Calculated properties

LAK on r²SCAN geometries run on amorphous mixed oxide of indium, gallium and zinc in the atomic proportions 1:1:4, O atom (bonded to 2 In and 1 Zn; 3.90 Å from the defect) at an O vacancy holding two H (charge +2; as one H on metal and a hydroxyl; the missing O was bonded to 1 In and 3 Zn; nearest metals Zn at 1.9 Å, Zn at 2.0 Å, Zn at 2.4 Å, In at 2.6 Å and Ga at 3.1 Å) (remark: such values missed their lab check; a learned potential made the glass) finished: ¹⁷O quadrupolar coupling constant C_Q = 4.35 MHz
HSE06 on r²SCAN geometries run on low-density amorphous InGaZnO4 (5.53 g/cm³), O atom (bonded to 1 In, 1 Ga and 2 Zn; 3.74 Å from the defect) at interstitial H (charge +1; as a hydroxyl; nearest metals Ga at 2.4 Å, In at 2.7 Å, Ga at 2.8 Å, Zn at 2.9 Å and Ga at 2.9 Å) (remark: such values missed their lab check; a learned potential made the glass) finished: ¹⁷O quadrupolar coupling constant C_Q = 1.19 MHz
LAK on r²SCAN geometries run on amorphous mixed oxide of indium, gallium and zinc in the atomic proportions 3:1:2, O atom (bonded to 3 In and 1 Zn; 3.13 Å from the defect) at an O vacancy holding two H (charge +2; as one H on metal and a hydroxyl; the missing O was bonded to 2 In and 1 Ga; nearest metals In at 2.1 Å, In at 2.4 Å, Ga at 2.4 Å, Ga at 3.2 Å and Zn at 3.5 Å) (remark: such values missed their lab check; a learned potential made the glass) finished: ¹⁷O quadrupolar coupling constant C_Q = 3.30 MHz
HSE06 on r²SCAN geometries run on amorphous mixed oxide of indium, gallium and zinc in the atomic proportions 5:1:6, O atom (bonded to 2 In and 2 Zn; 3.32 Å from the defect) at interstitial H (charge -1; as a hydroxyl; nearest metals In at 2.5 Å, In at 2.6 Å, Zn at 2.6 Å, Zn at 2.7 Å and In at 2.9 Å) (remark: such values missed their lab check; a learned potential made the glass; it may ionize in a larger cell; metals trap two of the electrons, and in HSE06 such forms are almost never as stable as charge +1; includes a lasting rearrangement of the glass; the sign means little, as η is near 1) finished: ¹⁷O quadrupolar coupling constant C_Q = 2.80 MHz
HSE06 on r²SCAN geometries run on amorphous mixed oxide of indium, gallium and zinc in the atomic proportions 10:1:1, O atom (bonded to 3 In and 1 Zn; to 2 In and 1 Zn without the defect; 2.46 Å from the defect) at interstitial H (charge -1; as H on metal; nearest metals In at 1.9 Å, In at 2.0 Å, Ga at 2.8 Å, Ga at 3.0 Å and In at 3.1 Å) (remark: such values missed their lab check; a learned potential made the glass; usually not the lowest form at this charge) finished: ¹⁷O quadrupolar coupling constant C_Q = -3.55 MHz
HSE06 on r²SCAN geometries run on amorphous In-Ga-Zn oxide (In:Ga:Zn = 2:1:1), O atom (bonded to 2 In, 1 Ga and 1 Zn at 1.99 to 2.15 Å), defect-free, quenched sample 1 (remark: such values missed their lab check; a learned potential made the glass) finished: ¹⁷O quadrupolar coupling constant C_Q = -0.61 MHz
HSE06 on r²SCAN geometries run on amorphous mixed oxide of indium, gallium and zinc in the atomic proportions 1:4:1, O atom (bonded to 1 In and 2 Ga; to 1 In, 2 Ga and 1 Zn without the defect; 3.45 Å from the defect) at interstitial H (charge -1; as a hydroxyl; nearest metals Ga at 2.4 Å, In at 2.4 Å, Ga at 2.6 Å, Ga at 2.7 Å and Ga at 3.3 Å) (remark: such values missed their lab check; a learned potential made the glass; metals trap two of the electrons, and in HSE06 such forms are almost never as stable as charge +1; includes a lasting rearrangement of the glass) finished: ¹⁷O quadrupolar coupling constant C_Q = 5.73 MHz
LAK on r²SCAN geometries run on amorphous mixed oxide of indium, gallium and zinc in the atomic proportions 1:3:2, O atom (bonded to 2 Ga and 1 Zn; 2.47 Å from the defect) at an O vacancy holding one H (charge -1; as H on metal; the missing O was bonded to 2 In and 1 Ga; nearest metals Ga at 1.8 Å, In at 1.8 Å, In at 2.0 Å, Ga at 3.2 Å and Ga at 3.2 Å) (remark: such values missed their lab check; a learned potential made the glass; it may ionize in a larger cell; metals trap two of the electrons, and in HSE06 such forms are almost never as stable as charge +1) finished: ¹⁷O quadrupolar coupling constant C_Q = 5.19 MHz
LAK on r²SCAN geometries run on amorphous mixed oxide of indium, gallium and zinc in the atomic proportions 2:2:1, O atom (bonded to 3 In and 1 Ga at 1.84 to 2.40 Å), defect-free quenched configuration #3 (remark: such values missed their lab check; a learned potential made the glass) finished: ¹⁷O quadrupolar coupling constant C_Q = 0.88 MHz
HSE06 on r²SCAN geometries run on amorphous mixed oxide of indium, gallium and zinc in the atomic proportions 2:1:3, O atom (bonded to 3 In and 1 Zn at 2.06 to 2.43 Å), defect-free quenched configuration #1 (remark: such values missed their lab check; a learned potential made the glass) finished: ¹⁷O quadrupolar coupling constant C_Q = 5.39 MHz
HSE06 on r²SCAN geometries run on amorphous mixed oxide of indium, gallium and zinc in the atomic proportions 1:1:2, O atom (bonded to 4 In; 3.57 Å from the defect) at interstitial H (charge -1; as a hydroxyl; nearest metals Zn at 2.4 Å, Zn at 2.4 Å, Zn at 2.5 Å, Ga at 2.8 Å and In at 3.0 Å) (remark: such values missed their lab check; a learned potential made the glass; it may ionize in a larger cell; metals trap two of the electrons, and in HSE06 such forms are almost never as stable as charge +1; the sign means little, as η is near 1) finished: ¹⁷O quadrupolar coupling constant C_Q = -1.93 MHz
r²SCAN run on non-crystalline Ga-Zn oxide of metal composition Ga:Zn = 1:2, O atom (bonded to 3 Zn; 2.69 Å from the defect) at an O vacancy holding one H (charge +1; as H on metal; the missing O was bonded to 1 Ga and 3 Zn; nearest metals Ga at 1.8 Å, Zn at 1.9 Å, Zn at 2.4 Å, Zn at 3.0 Å and Zn at 3.2 Å) (remark: such values missed their lab check; a learned potential made the glass) finished: ¹⁷O quadrupolar coupling constant C_Q = 5.10 MHz, EFG tensor asymmetry = 0.39
r²SCAN run on non-crystalline In-Ga oxide of metal composition In:Ga = 1:1, O atom (bonded to 2 In and 2 Ga; to 1 In and 2 Ga without the defect; 3.30 Å from the defect) at an O vacancy (charge 0; the missing O was bonded to 2 In and 1 Ga; nearest metals In at 1.8 Å, In at 2.3 Å, Ga at 3.0 Å, Ga at 3.1 Å and Ga at 3.3 Å) (remark: such values missed their lab check; a learned potential made the glass; the sign means little, as η is near 1) finished: ¹⁷O quadrupolar coupling constant C_Q = 1.33 MHz, EFG tensor asymmetry = 0.96
r²SCAN run on amorphous In-Ga-Zn oxide (In:Ga:Zn = 3:1:1), O atom (bonded to 3 In and 1 Zn at 1.95 to 2.47 Å), defect-free, quenched sample 1 (remark: such values missed their lab check; a learned potential made the glass) finished: ¹⁷O quadrupolar coupling constant C_Q = 2.27 MHz, EFG tensor asymmetry = 0.55
r²SCAN run on amorphous Ga2O3, O atom (bonded to 3 Ga; 3.96 Å from the defect) at interstitial H (charge -1; as H on metal; nearest metals Ga at 1.6 Å, Ga at 2.0 Å, Ga at 2.7 Å, Ga at 2.8 Å and Ga at 3.2 Å) (remark: such values missed their lab check; a learned potential made the glass; usually not the lowest form at this charge) finished: ¹⁷O quadrupolar coupling constant C_Q = 4.80 MHz, EFG tensor asymmetry = 0.66
LAK on r²SCAN geometries run on amorphous mixed oxide of indium, gallium and zinc in the atomic proportions 2:1:2, O atom (bonded to 3 In and 1 Zn at 2.04 to 2.33 Å), defect-free quenched configuration #4 (remark: such values missed their lab check; a learned potential made the glass) finished: ¹⁷O quadrupolar coupling constant C_Q = 3.21 MHz